LDA gives yttrium scandium indium nitride (Y₂Sc₄InN₇) (Cm) (-0.75% [100] uniaxial strain) an effective mass of electrons of 0.33 m₀.